DFT results

## Bi3SbO2Te4 (Cm)
r2SCAN+D3(BJ)-ATM results
remark: doubtful
mean electronic relative permittivity: 15.56
long-wavelength refractive index (mean over directions): 3.945

## RbLiMoO4 (No. 82)
AM05 results
mean electronic relative permittivity: 2.595
long-wavelength refractive index (mean over directions): 1.611
birefringence (extraordinary less ordinary index): 0.009
lowest optical phonon at the zone centre (negative if imaginary): 73.21 cm⁻¹

## MgCd2Zn3S6 (No. 156)
r2SCAN+D3(BJ)-ATM results
mean electronic relative permittivity: 5.170
long-wavelength refractive index (mean over directions): 2.274

## Ba2Cu3AgO4 (No. 12)
PBEsol results
mean electronic relative permittivity: 6.253
long-wavelength refractive index (mean over directions): 2.501

## Mg2AgAlS4 (No. 121)
r2SCAN+D3(BJ) results
mean electronic relative permittivity: 4.458
long-wavelength refractive index (mean over directions): 2.111
birefringence (extraordinary less ordinary index): -0.059

## CaBi2S4 (No. 12)
PBEsol results
mean electronic relative permittivity: 7.889
long-wavelength refractive index (mean over directions): 2.809

## LiZrPdIn (No. 216)
PBEsol results
remark: doubtful
mean electronic relative permittivity: 21.58
mean lattice thermal conductivity at 300 K: 10.54 W/(m K)
mean lattice thermal conductivity at 300 K with a single isotope of each element: 11.14 W/(m K)
long-wavelength refractive index (mean over directions): 4.645

## CdZn2SSe2 (Cm)
r²SCAN results
mean electronic relative permittivity: 6.161
long-wavelength refractive index (mean over directions): 2.482

## RbLiMgSe2 (No. 119)
r²SCAN results
mean electronic relative permittivity: 3.854
long-wavelength refractive index (mean over directions): 1.963
birefringence (extraordinary less ordinary index): -0.081

## Cs2Ca2Br5Cl (Amm2)
r²SCAN results
mean electronic relative permittivity: 2.841
long-wavelength refractive index (mean over directions): 1.686

## ordered AuIn0.5Al0.5SSe (No. 5), (010) biaxial strain, ε∥ = -3%, ε⊥ = 0
r²SCAN results
mean electronic relative permittivity: 7.188
long-wavelength refractive index (mean over directions): 2.681

## YAsO3 (No. 160)
HLE16 results
mean electronic relative permittivity: 2.933
long-wavelength refractive index (mean over directions): 1.712
birefringence (extraordinary less ordinary index): -0.109

## zinc-blende AlAs, +3% strain applied along the [110] axis
AK13 results
mean electronic relative permittivity: 7.419
long-wavelength refractive index (mean over directions): 2.724
expt.: unstrained AlAs (F-43m): electronic permittivity = 8.16 (300 K), refractive index = 3 (at 900 nm)

## CsAgCdO2 (No. 12)
PBEsol results
remark: doubtful
mean electronic relative permittivity: 5.112
long-wavelength refractive index (mean over directions): 2.261

## kesterite-type Ag2ZnGeS4
PBEsol results
remark: doubtful
mean electronic relative permittivity: 8.085
long-wavelength refractive index (mean over directions): 2.844

## SnZnSe2 (No. 186)
r²SCAN results
remark: doubtful
mean electronic relative permittivity: 7.790
long-wavelength refractive index (mean over directions): 2.791